According to GGA-PBE, a phosphorus atom occupying a carbon lattice site (site 2 of 2) in TaNbC (Cm) (x_P = 11.1%) has a N(E) within ~0.4 eV of EF of 0.413 states/eV per atom.

According to GGA-PBEsol, a tin atom occupying a silicon lattice site in 1H-CaAlSi (on 1 of 8 sublattice sites) has a N(E) within ~0.4 eV of EF of 0.360 states/eV per atom.

According to r²SCAN, Ga2AsBi (R3m) has a N(E) within ~0.4 eV of EF of 0.084 states/eV per atom.

According to RPBE, AuCu3-type LuGa3 (remark: doubtful: the k-mesh, or the interpolation on it, may be too coarse) has a N(E) within ~0.4 eV of EF of 0.347 states/eV per atom.

According to GGA-PBEsol, PdAu2Ag (P2/m) has a N(E) within ~0.4 eV of EF of 0.342 states/eV per atom, a Voigt–Reuss–Hill shear modulus of 38.26 GPa and a Hill Young's modulus EH of 106.7 GPa.

At the LDA level, a neutral magnesium vacancy in MgCuO2 (I4_1/amd) (32-site supercell) shows a N(E) within ~0.4 eV of EF of 0.471 states/eV per atom.

At the r2SCAN+rVV10 level, a nickel atom occupying a cobalt lattice site in CaF2-type cobalt disilicide (on 1 of 8 sublattice sites) shows a N(E) within ~0.4 eV of EF of 0.306 states/eV per atom.

According to GGA-PBEsol, a neutral zirconium vacancy in ZrNbN2 (P3m1) (36-site supercell) has a N(E) within ~0.4 eV of EF of 0.305 states/eV per atom.

At the optB86b-vdW level, a neutral carbon interstitial in MoZn7 (Fm-3m) (32-site supercell) shows a N(E) within ~0.4 eV of EF of 0.250 states/eV per atom.

At the LDA level, a neutral Ru vacancy in WRuN (P4/nmm) (24-atom cell) shows a N(E) within ~0.4 eV of EF of 0.685 states/eV per atom.

At the r²SCAN level, a neutral molybdenum vacancy in Chevrel-phase lanthanum molybdenum sulfide (30-site supercell) (remark: doubtful: the average over energy may be far from the value at the Fermi level itself, and can even change the other way) shows a N(E) within ~0.4 eV of EF of 0.271 states/eV per atom.

According to GGA-PBEsol, a sulfur atom occupying a nitrogen lattice site (site 1 of 4) in Pb3Si3N8 (C2) (x_S = 12.5%) has a N(E) within ~0.4 eV of EF of 0.202 states/eV per atom.

According to LDA, a neutral palladium antisite on the copper site (site 1 of 3) in PdAu4Cu3Sn4 (C2/m) (36-site supercell) has a N(E) within ~0.4 eV of EF of 0.336 states/eV per atom.

At the GGA-PBE level, V (Im-3m) shows a N(E) within ~0.4 eV of EF of 1.633 states/eV per atom, an orientationally averaged unscreened plasma frequency of 8.070 eV and a ⟨ρλ⟩ (orientational average) of 3.500 10⁻¹⁶ Ω m². Experiment gives it a plasma energy of 4.92 eV (from infrared Drude fit, optical).

According to GGA-PBE, a neutral titanium vacancy (site 1 of 3) in ordered Zr0.5Ti0.5N (Amm2) (24-site supercell) has a N(E) within ~0.4 eV of EF of 0.334 states/eV per atom.

According to r²SCAN, a tantalum atom occupying a tungsten lattice site (site 1 of 2) in Ti3W3Ir2 (Pmm2) (x_Ta = 16.7%) has a N(E) within ~0.4 eV of EF of 0.652 states/eV per atom.